Calculated properties

With r2SCAN on HSE06 geometries, we obtain for vanadium substituting for silicon next to scandium substituting for silicon in 4H-silicon carbide (4H polytype, charge -1, spin 1/2, on the quasi-cubic site of Si and the quasi-cubic site of Si, about C1 symmetry, nucleus: Si with 4 C at 1.83 to 1.91 Å, 3.09 Å from the atom with the most spin) (remark: the isotropic part lacks core polarization) an isotropic ²⁹Si hyperfine coupling a of -40.7 MHz and an axial ²⁹Si hyperfine coupling b (A∥ = a + 2b) of -1.71 MHz.
Calculations on the lithium interstitial next to a substitutional platinum atom (Li_i–Pt_Si) in diamond cubic silicon (space group Fd-3m) (charge 0, spin 1/2, about C1 symmetry, nucleus: Si with 4 Si at 2.34 to 2.36 Å, 3.81 Å from the atom with the most spin) with DFT-HSE06 (remark: the ground state is unsure; the isotropic part lacks core polarization) yield an isotropic ²⁹Si hyperfine coupling a of -27.4 MHz and an axial ²⁹Si hyperfine coupling b (A∥ = a + 2b) of -4.08 MHz.